First-principles data

compound  symmetry  system  method  remark  result
ScAuAg  -  (110) film, ~7 Å thick, outermost Ag replaced by Pd  HSE06  doubtful  density of states within about 0.2 eV of the Fermi energy 0.426 states/eV per atom
monoclinic Ta3Mo(010) slab  P2_1/m, No. 11  6.9 Å thick film  BEEF-vdW  -  work function φ 4.9 eV
orthorhombic Ti3AuAl2(010) slab  Cmmm, No. 65  17.6 Å thick film  r²SCAN+SOC  -  density of states within about 0.2 eV of the Fermi energy 1.061 states/eV per atom
triclinic In2GaAl3Sb6  P1, No. 1  neutral Ga-on-In antisite (site 2 of 2), periodic cell with 36 atoms  HSE06  -  computed maximum bandgap in the neighbourhood of the Fermi energy 1.157 eV; computed gap between the highest occupied and lowest unoccupied levels 1.157 eV
orthorhombic RbTlAu2I4(010) slab  I222, No. 23  4.3 Å thick film  r²SCAN+rVV10  -  computed bandgap energy 3.2 eV
orthorhombic HfGa2  Cmmm, No. 65  neutral Hf-on-Ga antisite (site 3 of 3), 36-atom cell, Hf-rich growth conditions  r2SCAN  -  E_form 0.4 eV
orthorhombic AgCNS  Pnnm, No. 58  S-site Ge, sublattice concentration 1/8  B3LYP  doubtful  computed gap between the highest occupied and lowest unoccupied levels 1.215 eV
orthorhombic Ni7AgB4  Amm2, No. 38  widely separated impurity pair  LDA  -  density of states within about 0.4 eV of the Fermi energy 0.573 states/eV per atom